Formula; Space group; Case; Functional; Remark; Result
Na2ScSbS4; P2/m; -; WC; -; formation energy -1.25 eV per atom
Mg2AlGa3O8; R-3m; -; SevenNet-l3i5 (machine-learned potential); -; "shear modulus (Hill average) 75.41 GPa; Young's modulus (Hill average) 196.4 GPa; highest zone-centre vibration of the computed cell 662.2 cm⁻¹; energy of mixing from MgAl2O4 and MgGa2O4 in the Fd-3m structure 6.612 meV/atom; Poisson's ratio (Hill average) 0.302; longitudinal speed of sound in a polycrystal 7.567 km/s"
Co2NiCu; R3m; -; DFT-PBEsol; without LO-TO splitting; highest zone-center phonon 307 cm⁻¹
HfNbTe₄; P3̄m1; Ta-on-Nb substitution (Ta_Nb), 1 out of 4; r²SCAN+D3(BJ); -; "lattice constant a 3.827 Å; lattice constant c 13.59 Å; mean distance from the doped site to its 6 nearest neighbours 2.810 Å; change in volume per atom 0.132 %"
NiAs-type TiSe(112̄0) slab; -; thickness t = 8.4 Å; DFT (r2SCAN); -; work function 3.82 eV
TaFe₂Sn; Fm3̄m; Sb-on-Sn substitution (Sb_Sn), 1 out of 8; DFT (r2SCAN); not the ground state; "lattice constant a 6.186 Å; mean distance from the doped site to its 8 nearest neighbours 2.659 Å; change in volume per atom -0.400 %"
hexagonal VB₂; -; Te-on-B substitution (Te_B), 6.25% Te-doped; DFT-PBEsol; -; density of states within about 0.4 eV of the Fermi level 0.556 states/eV per atom
MgHfBi(100) slab; P4/nmm; thickness t = 8.7 Å; DFT (LDA); -; work function 4.16 eV
VMo₃Ge₅Si₃; Pm; Sb-on-Ge substitution (Sb_Ge) (site 1 of 5), 1 out of 10; r²SCAN+SOC; -; density of states within about 0.4 eV of the Fermi level 0.199 states/eV per atom
Cu3Au-type PtNi₃; -; Zr-on-Ni substitution (Zr_Ni), 1 out of 24; DFT-PBEsol; -; "density of states within about 0.4 eV of the Fermi level 1.499 states/eV per atom; spin polarisation near the Fermi level -45.19 %; net spin moment of the cell 15.46 μB; largest spin moment on one atom 0.701 μB"
La₉In₃O₂; P3̄m1; -; MS-PBEl; -; density of states within about 0.4 eV of the Fermi level 0.899 states/eV per atom
Ni₃InSnSe₂; R3̄m; neutral Se self-interstitial (Seᵢ), supercell size: 28 atoms; AM05; -; density of states within about 0.4 eV of the Fermi level 0.471 states/eV per atom
Mg₂Pd₃Sn₂; R3m; neutral Sn monovacancy (V_Sn) (11-fold site), pure-element reservoirs, 28-atom supercell; DFT (LDA); doubtful: it includes the strain energy of another functional's geometry; formation energy 2.44 eV
W3Mo2S7Se3; Cm; sheet, 2 layers; DFT (r2SCAN); -; hole mass (harmonic mean over directions) 1.130 m_e
Zr₅AgIn₃; P6₃/mcm; neutral Zr monovacancy (V_Zr) (14-fold site), supercell size: 36 atoms; DFT (r2SCAN); -; density of states within about 0.4 eV of the Fermi level 0.800 states/eV per atom
BaMnN3; Cmcm; (100) surface, 6.2 Å film; DFT (r2SCAN); -; calculated band gap 0.00 eV